Computed values

1. AlVS4 (P2/m): PBE+D3(BJ) density of states within about 0.4 eV of the Fermi energy 0.423 states/eV per atom
2. TaVNbCN2 (Amm2), 1 + 1 superlattice: DFT (LDA) density of states within about 0.4 eV of the Fermi energy 0.315 states/eV per atom
3. Ta3Ti3BSi2 (P31m), 2 + 2 superlattice: DFT-PBE density of states within about 0.4 eV of the Fermi energy 0.607 states/eV per atom
4. Ni2AgCuSn4 (P2/m): DFT-PBEsol density of states within about 0.4 eV of the Fermi energy 0.421 states/eV per atom
5. NiPd (P4/mmm), 3 + 3 superlattice: DFT-PBE density of states within about 0.4 eV of the Fermi energy 1.520 states/eV per atom, degree of spin polarisation around E_F -49.42 %, largest atomic spin magnetic moment 0.741 μB
6. HfTiNbN3 (P3m1): DFT-PBEsol density of states within about 0.4 eV of the Fermi energy 0.376 states/eV per atom
7. W4GeSi7 (Imm2): DFT-PBE density of states within about 0.4 eV of the Fermi energy 0.140 states/eV per atom
8. Mn2FeCoPt2Ni2 (P4mm), 1 + 1 superlattice: r²SCAN+rVV10 density of states within about 0.4 eV of the Fermi energy 0.623 states/eV per atom, degree of spin polarisation around E_F -49.88 %, largest atomic spin magnetic moment 3.761 μB